Formula & Symmetry & System & Theory & Remark & Result \\
\hline
monoclinic ZrO2 & P21/c & Ga on Zr's site next to interstitial F & HSE06 & the host may rearrange around F_i(0); F_i can rearrange into a lower defect & E_bind for neutral pair from neutral constituents (positive = bound) 2.23 eV \\
sinoite (Si2N2O) & - & vacancy–hydrogen defect pair (v_Si–H_i) & PBE0 & v_Si–H_i(-3) may not be converged; the host may rearrange around v_Si(-2); v_Si can rearrange into a lower defect & E_bind for (v_Si–H_i)^{-3} from v_Si^{-2} + H_i^{-1} (positive = bound) 4.67 eV \\
hafnon (HfSiO4) & - & fluorine–yttrium defect pair (F_O–Y_Hf) & PBE0 & the host may rearrange around F_O–Y_Hf(-2); the host may rearrange around F_O(-1) & E_bind for (F_O–Y_Hf)^{-2} from F_O^{-1} + Y_Hf^{-1} (positive = bound) -0.11 eV \\
alpha-quartz SiO2 & P3221 & Al on Si's site next to Ga on Si's site & HSE06 & the host may rearrange around Al_Si–Ga_Si(+1) & E_bind for (Al_Si–Ga_Si)^{+1} from Al_Si^{+1} + Ga_Si^{0} (positive = bound) 0.75 eV \\
anatase TiO2 & I41/amd & interstitial H next to interstitial H & HSE06 & - & E_bind for Fermi level at the host's own trapped hole's level (positive = bound) 0.00 eV; E_bind for EF at midgap (positive = bound) 0.00 eV; E_bind for EF at the CBM (positive = bound) 0.00 eV; E_bind for neutral pair from neutral constituents (positive = bound) 0.00 eV \\
wurtzite BeO & - & vacancy–vacancy defect pair (v_Be–v_Be) & HSE06 & v_Be–v_Be(+2) can rearrange into a lower defect; v_Be–v_Be can rearrange into a lower defect & E_bind for (v_Be–v_Be)^{+2} from v_Be^{+1} + v_Be^{+1} (positive = bound) -0.27 eV \\
θ-Al2O3 & C2/m & N on O's site next to a vacancy of Al & r2SCAN & N_O–v_Al(-4) may not be converged; N_O–v_Al can rearrange into a lower defect; v_Al(-3) may not be converged & E_bind for (N_O–v_Al)^{-4} from N_O^{-1} + v_Al^{-3} (positive = bound) -1.36 eV \\
zinc-blende InP & F-43m & O on P's site next to interstitial H & HSE06 & O_P–H_i(0) has rearranged away from the named sites & E_bind for (O_P–H_i)^{0} from O_P^{0} + H_i^{+1} + e⁻ (positive = bound) 1.69 eV \\
InGaZnO4 & P2/m & nitrogen–zinc defect pair (N_O–Zn_Ga), an ordered alloy & PBE0 & the host may rearrange around N_O–Zn_Ga(+4); N_O–Zn_Ga(+4) may not be converged; N_O(+4) may not be converged & E_bind for (N_O–Zn_Ga)^{+4} from N_O^{+4} + Zn_Ga^{0} (positive = bound) 1.70 eV \\
beta-Ga2O3 & C2/m & beryllium–carbon defect pair (Be_Ga–C_O) & HSE06 & Be_Ga–C_O(+5) has rearranged away from the named sites; Be_Ga–C_O(+5) may not be converged & E_bind for EF at midgap (positive = bound) 2.52 eV \\
HfZrO4 & Pc & Al on Hf's site next to interstitial H, an ordered alloy & r2SCAN & - & E_bind for (Al_Hf–H_i)^{+1} from Al_Hf^{0} + H_i^{+1} (positive = bound) 0.27 eV; E_bind for (Al_Hf–H_i)^{0} from Al_Hf^{-1} + H_i^{+1} (positive = bound) 0.76 eV; E_bind for (Al_Hf–H_i)^{-2} from Al_Hf^{-1} + H_i^{-1} (positive = bound) 0.00 eV \\
GaAs & - & beryllium–tellurium defect pair (Be_Ga–Te_As) & HSE06 & - & E_bind for EF at the VBM (positive = bound) 0.48 eV; E_bind for EF at midgap (positive = bound) 0.48 eV; E_bind for EF at the CBM (positive = bound) 0.48 eV; E_bind for neutral pair from neutral constituents (positive = bound) 1.83 eV \\